[r2SCAN+rVV10] CaInSb (Cmcm): ⟨q_Bader⟩(Ca) = 1.42 e, ⟨q_Bader⟩(In) = 0.02 e, ⟨q_Bader⟩(Sb) = -1.44 e
[r²SCAN] Y₅Ag₂Sb (I4/mcm, No. 140): ⟨q_Bader⟩(Y) = 1.36 e, ⟨q_Bader⟩(Ag) = -2.12 e, ⟨q_Bader⟩(Sb) = -2.25 e
[r2SCAN+rVV10] C15H17N3O2 (P21): ⟨q_Bader⟩(C) = 0.31 e, ⟨q_Bader⟩(H) = 0.06 e, ⟨q_Bader⟩(O) = -1.24 e, ⟨q_Bader⟩(N) = -1.03 e
[r²SCAN] FeAl6 (Cmcm): ⟨q_Bader⟩(Fe) = -4.81 e, ⟨q_Bader⟩(Al) = 0.80 e
[r²SCAN] La₈CoNi₂Rh (P2/m, No. 10): ⟨q_Bader⟩(La) = 0.93 e, ⟨q_Bader⟩(Co) = -1.79 e, ⟨q_Bader⟩(Ni) = -1.77 e, ⟨q_Bader⟩(Rh) = -2.07 e
[r²SCAN] CaRhP (I4₁md, No. 109): ⟨q_Bader⟩(Ca) = 1.43 e, ⟨q_Bader⟩(Rh) = -0.69 e, ⟨q_Bader⟩(P) = -0.74 e
[r²SCAN] Sc6As2PS3 (C2/m): ⟨q_Bader⟩(Sc) = 1.67 e, ⟨q_Bader⟩(As) = -1.76 e, ⟨q_Bader⟩(P) = -1.90 e, ⟨q_Bader⟩(S) = -1.54 e
[r²SCAN] Y₅Ga₂Al (I4/mcm, No. 140): ⟨q_Bader⟩(Y) = 1.37 e, ⟨q_Bader⟩(Ga) = -2.07 e, ⟨q_Bader⟩(Al) = -2.66 e
[r2SCAN+rVV10] K₂AuH (Cmcm, No. 63): ⟨q_Bader⟩(K) = 0.78 e, ⟨q_Bader⟩(Au) = -0.76 e, ⟨q_Bader⟩(H) = -0.79 e
[r²SCAN] Ag13In2 (P-1): ⟨q_Bader⟩(Ag) = -0.06 e, ⟨q_Bader⟩(In) = 0.40 e
[r²SCAN] PdSb₂O₆ (P-31m, No. 162): ⟨q_Bader⟩(Pd) = 1.22 e, ⟨q_Bader⟩(Sb) = 3.04 e, ⟨q_Bader⟩(O) = -1.22 e
[r2SCAN+rVV10] Hg₂Tl₆Se₂S (C2/m, No. 12): ⟨q_Bader⟩(Hg) = -0.07 e, ⟨q_Bader⟩(Tl) = 0.47 e, ⟨q_Bader⟩(Se) = -0.85 e, ⟨q_Bader⟩(S) = -0.95 e
[r²SCAN] LaRhAl (Pbcm): ⟨q_Bader⟩(La) = 1.30 e, ⟨q_Bader⟩(Rh) = -2.35 e, ⟨q_Bader⟩(Al) = 1.05 e
[r²SCAN] TaNbVRh (P4mm, No. 99): ⟨q_Bader⟩(Ta) = 0.47 e, ⟨q_Bader⟩(Nb) = 0.50 e, ⟨q_Bader⟩(V) = 0.31 e, ⟨q_Bader⟩(Rh) = -1.28 e
[r²SCAN] Ag4CdGe2S7 (Cc): ⟨q_Bader⟩(Ag) = 0.45 e, ⟨q_Bader⟩(Cd) = 0.96 e, ⟨q_Bader⟩(Ge) = 1.42 e, ⟨q_Bader⟩(S) = -0.80 e
[r²SCAN] YCu₂Ge (Cmcm, No. 63): ⟨q_Bader⟩(Y) = 1.69 e, ⟨q_Bader⟩(Cu) = -0.44 e, ⟨q_Bader⟩(Ge) = -0.81 e
[r2SCAN+rVV10] Ba₃Pd₂As₃ (Cmcm, No. 63): ⟨q_Bader⟩(Ba) = 1.28 e, ⟨q_Bader⟩(Pd) = -0.55 e, ⟨q_Bader⟩(As) = -0.91 e
[r²SCAN] KCaP₃O₉ (Pnma, No. 62): ⟨q_Bader⟩(K) = 0.92 e, ⟨q_Bader⟩(Ca) = 1.69 e, ⟨q_Bader⟩(P) = 3.86 e, ⟨q_Bader⟩(O) = -1.58 e
[r²SCAN] Mo2Mn3Si (P63/mmc): ⟨q_Bader⟩(Mo) = 0.30 e, ⟨q_Bader⟩(Mn) = 0.01 e, ⟨q_Bader⟩(Si) = -0.63 e
[r²SCAN] La5Si3O (P63/mcm): ⟨q_Bader⟩(La) = 1.41 e, ⟨q_Bader⟩(Si) = -1.88 e, ⟨q_Bader⟩(O) = -1.43 e
[r²SCAN] ScFeSi₂ (Pbam, No. 55): ⟨q_Bader⟩(Sc) = 1.49 e, ⟨q_Bader⟩(Fe) = -0.29 e, ⟨q_Bader⟩(Si) = -0.60 e
[r²SCAN] Sr₆Co(CN₂)₂N₃ (P2₁2₁2, No. 18): ⟨q_Bader⟩(Sr) = 1.47 e, ⟨q_Bader⟩(Co) = 0.07 e, ⟨q_Bader⟩(C) = 1.57 e, ⟨q_Bader⟩(N) = -1.72 e
[r²SCAN] Mg₁₄AlSn (Amm2, No. 38): ⟨q_Bader⟩(Al) = -2.89 e, ⟨q_Bader⟩(Sn) = -2.65 e
[r²SCAN] Ba₁₂Ag₆Au (R-3, No. 148): ⟨q_Bader⟩(Ba) = 1.00 e, ⟨q_Bader⟩(Ag) = -1.68 e, ⟨q_Bader⟩(Au) = -1.87 e
[r²SCAN] TiIr₄Al₃ (I4/mmm, No. 139): ⟨q_Bader⟩(Ti) = 1.61 e, ⟨q_Bader⟩(Ir) = -2.07 e, ⟨q_Bader⟩(Al) = 2.22 e
[r²SCAN] La₇Pt₂Te₂ (Imm2, No. 44): ⟨q_Bader⟩(La) = 1.07 e, ⟨q_Bader⟩(Pt) = -2.28 e, ⟨q_Bader⟩(Te) = -1.46 e
[r²SCAN] TiTaCuAu (P4mm, No. 99): ⟨q_Bader⟩(Ti) = 1.31 e, ⟨q_Bader⟩(Ta) = 0.24 e, ⟨q_Bader⟩(Cu) = -0.39 e, ⟨q_Bader⟩(Au) = -1.15 e
[r²SCAN] MgTiPdIn (P4mm): ⟨q_Bader⟩(Mg) = 1.54 e, ⟨q_Bader⟩(Ti) = 1.18 e, ⟨q_Bader⟩(Pd) = -1.75 e, ⟨q_Bader⟩(In) = -0.97 e
[r²SCAN] Sc₄Cr₂In₃C₃ (C2/c, No. 15): ⟨q_Bader⟩(Sc) = 1.60 e, ⟨q_Bader⟩(Cr) = 0.92 e, ⟨q_Bader⟩(In) = -0.76 e, ⟨q_Bader⟩(C) = -1.98 e
[r2SCAN+rVV10] CaCdInCl₅ (C2/c, No. 15): ⟨q_Bader⟩(Ca) = 1.60 e, ⟨q_Bader⟩(Cd) = 1.18 e, ⟨q_Bader⟩(In) = 0.83 e, ⟨q_Bader⟩(Cl) = -0.72 e
[r2SCAN+U] Y₂CuB₄O₁₀ (P2₁/c, No. 14): ⟨q_Bader⟩(Y) = 2.29 e, ⟨q_Bader⟩(Cu) = 1.23 e, ⟨q_Bader⟩(B) = 2.43 e, ⟨q_Bader⟩(O) = -1.55 e
[r²SCAN] Ba3Mg4In4 (Immm): ⟨q_Bader⟩(Ba) = 1.14 e, ⟨q_Bader⟩(Mg) = 1.17 e, ⟨q_Bader⟩(In) = -2.03 e